DFT results

crystal, space group, theory, result
MgPt6Cu, Fm-3m, r2SCAN, mean Bader charge on magnesium atoms 1.66 e; mean Bader charge on platinum atoms -0.36 e; mean Bader charge on copper atoms 0.52 e
Y2Mg3Cu, R-3m, r2SCAN, mean Bader charge on yttrium atoms 1.17 e; mean Bader charge on copper atoms -2.40 e
PbAcAg2F8, P-1, r2SCAN, mean Bader charge on silver atoms 1.05 e; mean Bader charge on lead atoms 1.64 e; mean Bader charge on actinium atoms 2.49 e; mean Bader charge on fluorine atoms -0.78 e
Sc2Au, Pnma, r2SCAN, mean Bader charge on scandium atoms 1.49 e; mean Bader charge on gold atoms -2.97 e